Simulation summary

With r2SCAN ΔSCF on r2SCAN+rVV10 geometries, we obtain for a surface Hf atom (bonded to 4 O, and to C of the adsorbate; 0.8 Å below the adsorbate-free surface's top heavy atom) beside reacted AlEt3 (split into C4H10Al (on Hf and O) and C2H5 (on Hf)) on bare (001) surface of monoclinic HfO$_2$ (areal coverage of 0.95 per square nanometer) (remark: its lab check passed, but had no case like this; the surface is metastable, as it has a lower form; its calibration, in a metal, may not carry over; other products may be lower; less sure for a transition metal in a compound) a Hf 4f7/2 core ionization energy (relative to the vacuum level of the surface with no adsorbate, calibrated using one experimental peak) of 21.78 eV.